Computed values

When cubic HgS [I4₁32] is calculated with r²SCAN+rVV10, the G is 13 GPa and the E-modulus is 35 GPa. When ScInSe3 [Cmc21] is calculated with r²SCAN+rVV10, the enthalpy of formation is -1.3 eV atom⁻¹. When orthorhombic Ca₂IrPd₇Al₂ [Pmmm] is calculated with revTPSS, the mean atomic volume is 16 Å³ per atom. When pyrochlore Y₂Zr₂O₇ is calculated with r²SCAN+rVV10, the magnetic moment per atom is 0.0 μB/atom. We ran r²SCAN on tetragonal Y₉N₁₁ [P4/mmm] and found that its volumetric mass density is 5.14 g cm⁻³, its formation energy with respect to competing phases is 64 meV per atom and its cohesive energy per atom is 6.19 eV atom⁻¹. We ran GGA-PBEsol on orthorhombic BaNi₂B₂ [Cmcm] and found that its mean atomic volume is 16 Å³ per atom. As measured, GaSb (F-43m) has a band gap of 0.75 eV (zincblende, 300 K). When GaSb (start: r²SCAN) is calculated with G0W0 from r²SCAN, the lowest direct r2SCAN+G0W0 bandgap is 0.90 eV and the E_g,dir − E_g (G0W0 on r2SCAN) is 0.00 eV. We ran r²SCANh on triclinic TlAg₃₁O₁₆N₁₆S₈ [P1] and found that its mean atomic volume is 15 Å³ per atom.